Computed values

Crystal	System	Method	Remark	Result
hydroxylated (0001) slab of wurtzite ZnO (bridging OH: 5.6 nm⁻²)	Zn atom (in HOZn; bonded to O, and to 2 O of the surface) of the adsorbed product of the step O-ZnMe* + H2O → O-Zn(OH)* + CH4 (earlier: ZnMe2 binds at O-H and loses Me as CH4), at a coverage of 0.92/nm²	PBEsol ΔSCF on r2SCAN+rVV10 geometries	not checked against measurements; the slab has an unscreened polarization field; the product may have lower forms	core-level Zn 2p3/2 binding-energy shift (relative to Zn bonded to 2 C in gaseous ZnMe2) -3.61 eV
bare zinc-blende ZnS(110)	surface Zn atom (bonded to 3 S, and to Cl of the adsorbate; level with the adsorbate-free surface's top heavy atom) beside reacted SiCl4 (split into Cl3Si (on S and Zn) and Cl (on Zn)), at a coverage of 0.82/nm²	r2SCAN ΔSCF on r2SCAN+rVV10 geometries	its lab check passed, but had no case like this; other products may be lower	Zn 2p3/2 CLS relative to the substrate component -0.01 eV; Zn 2p3/2 XPS shift due to initial-state effects, measured from the substrate's own peak -0.31 eV; Zn 2p3/2 XPS shift due to final-state effects, measured from the substrate's own peak 0.30 eV
clean Mo(110) surface	Zn atom (bonded to 2 C, and to 4 Mo of the surface) of intact adsorbed ZnMe2, at a coverage of 0.89/nm²	PBEsol ΔSCF on r2SCAN+rVV10 geometries	not checked against measurements; at best metastable, as a reacted form is lower	core-level Zn 2p3/2 binding-energy shift (relative to Zn bonded to 2 C in gaseous ZnMe2, after adding the adsorbate-free surface's work function) -2.67 eV
bare NiSi(010), in the setting Pnma, whose b is the shortest axis	Zn atom (bonded to 2 C, and to 2 Ni and Si of the surface) of intact adsorbed ZnEt2, coverage 0.44 per nm²	RPBE ΔSCF on r2SCAN+rVV10 geometries	not checked against measurements; the thin slab distorts; the surface is metastable, as it has a lower form; at best metastable, as a reacted form is lower	work-function-corrected Zn 2p3/2 core-level shift relative to Zn bonded to 2 C in gaseous ZnEt2 (adsorbate-free surface Φ added) -2.35 eV